DFT results

At the HSE06 ΔSCF on r²SCAN geometries level, a hydroxyl's O at interstitial H (charge +1) in a-InGaZnO (In:Ga:Zn = 2:2:1) (remark: a learned potential made the glass; some sites include a lasting rearrangement of the glass) shows an O 1s ΔBE spread (1σ over 32 sites) of 0.37 eV.

At the HSE06 on r²SCAN geometries level, an O atom (bonded to 1 Ga and 2 Zn at 1.87 to 1.98 Å) in low-density amorphous structure of InGaZnO$_4$ at 4.75 grams per cubic centimetre (quenched sample no. 4, free of defects) (remark: such values missed their lab check; a learned potential made the glass) shows a C_Q(¹⁷O) of 4.66 MHz.

At the DFT-r2SCAN level, a Ga vacancy containing 3 extra H near the interface of an amorphous Al$_2$O$_3$ film on amorphous InGaZnO$_4$ (within non-crystalline InGaZnO$_4$, 0.4 Å from interface no. 1) (remark: one site in one model; shallow levels aren't counted; includes a wider rearrangement of the stack) shows a stable charge state at the VBM of amorphous InGaZnO$_4$ of 4 e and a thermodynamically stable charge state for E$_F$ at the a-InGaZnO$_4$ CBM of 0.00 e.

According to harmonic transition-state theory on r²SCAN+rVV10//rev-vdW-DF2, N(CH$_3$)$_2$* dissociation to CH$_3$NCH$_2$* + H* over Si-terminated HfSi(210) (lattice constants b < c < a) (remark: the same calculation in rev-vdW-DF2 missed its lab check on barriers) has a log10(k$_1$/s⁻¹), forward step, T = 200 °C of 3.5, a log10(k$_1$/s⁻¹), forward step, T = 300 °C of 5.0, a log10(k$_1$/s⁻¹), forward step, T = 400 °C of 6.0 and a 300 °C reverse rate constant per site at unit coverages, log10(k/s⁻¹) of 7.1.

According to DFT-PBEsol, Sm-doped polar orthorhombic ZrO$_2$ (Pca2₁) with Sm on 6.25% of cation sites and charge-compensating vacancies on 1.56% of O sites (unstressed, disorder represented by a single Zr$_{30}$Sm$_2$O$_{63}$ quasirandom cell) (remark: not checked against measurements) has a Hill bulk modulus, B$_H$ of 199 GPa and a Hill shear modulus, G$_H$ of 93 GPa.

According to r²SCAN+rVV10//rev-vdW-DF2, Al(N(CH3)2)(EtCp) adsorbed on Al-terminated RuAl(100) (remark: the same calculation in rev-vdW-DF2 missed its lab check) has a formation energy w.r.t. Al(s) + CH$_4$(g) + NH$_3$(g) + H$_2$(g) of 7.92 eV.

At the r²SCAN ΔSCF on r²SCAN+rVV10 geometries level, a surface Si atom (bonded to 4 Ni, and to O and Ru of the adsorbate; 0.2 Å above the adsorbate-free surface's top heavy atom) beside reacted RuO4 (split into O3Ru (on Ni and Si) and O (on Si)) on bare, unpassivated NiSi(010) (space group No. 62, Pnma setting, b shortest) (at a coverage of 0.89/nm²) (remark: its lab check passed, but had no case like this; the thin slab distorts; the surface is metastable, as it has a lower form; other products may be lower) shows an E$_B$(Si 2p3/2) (E$_F$ = 0, calibrated to one experimental line) of 99.64 eV, a Si 2p3/2 chemical shift referenced to the substrate's own Si 2p3/2 line of 0.08 eV, an initial-state part of BE(Si 2p3/2) − BE(substrate Si 2p3/2) of -0.33 eV and a Si 2p3/2 final-state shift vs. the substrate line of 0.41 eV.

At the DFT-HSE06 level, an In atom (bonded to 4 O at 2.09 to 2.36 Å and 1 In at 2.99 Å; 1.9 Å from the defect's centre; 3.5 Å into the amorphous InGa3Zn2O8 from the interface) at an O vacancy (charge 0; 4.1 Å into the amorphous InGa3Zn2O8 from the interface) in a stack of non-crystalline HfO$_2$ layer over a non-crystalline InGa$_3$Zn$_2$O$_8$ underlayer (remark: one small model of the interface; includes a wider rearrangement of the stack) shows an indium partial atomic charge (IAO scheme, ground state) of 0.79 e.

At the r²SCAN+rVV10 level, a free-standing (10-10) film of 6 cation layers cut from wurtzite (P63mc) GaN (2×1 cell, with 1 NH3 taken up on each face per 33 Å² cell) (remark: not checked against measurements) shows a cation interlayer relaxation Δd_1,2 vs. bulk (counted from the surface inward, top and bottom averaged) of -1.3 %, a cation interlayer relaxation Δd_2,3 vs. bulk (counted from the surface inward, top and bottom averaged) of -0.3 % and a cation interlayer relaxation Δd_3,4 vs. bulk (counted from the surface inward, top and bottom averaged) of -0.2 %.

At the DFT-r2SCAN level, an O atom (bonded to 1 In and 2 Ga; 3.21 Å from the defect) at interstitial H (charge -1; as a hydroxyl; nearest metals Ga at 2.3 Å, In at 2.4 Å, Ga at 2.6 Å, Zn at 2.6 Å and In at 2.6 Å) in amorphous In-Ga-Zn oxide (In:Ga:Zn = 1:2:1) (remark: such values missed their lab check; a learned potential made the glass; metals trap two of the electrons, and in HSE06 such forms are almost never as stable as charge +1; includes a lasting rearrangement of the glass) shows a C_Q(¹⁷O) of 5.69 MHz and an EFG asymmetry parameter η of 0.18.

At the r²SCAN on r²SCAN+rVV10 geometries level, one He atom in hydrogenated amorphous carbon (a-C:H) with 36% H (modelled as C96H54) (at one cell's lowest site, centred 2.65 Å from the nearest atom of the undisturbed glass, closest contact He to H 2.65 Å) (remark: not checked against measurements; the glass is a bond-switching model) shows a ΔE$_{sol}$ (free gas → dissolved state, negative if exothermic) of 0.00 eV.

At the DFT-HSE06 level, a Si dangling bond (backed by three Si, a centre of the Pb family) near the interface of SiO$_2$ layer on Si(110) (d$_{int}$ = 0.9 Å (in Si, from interface #2)) (remark: one site in one model) shows a total spin moment in charge state +1 of 0.00 μ_B, a shortest bond length of the Si atom, to Si, charge state +1 of 2.286 Å and a net atomic charge on the Si atom from IAO population analysis, charge state +1 of 0.14 e.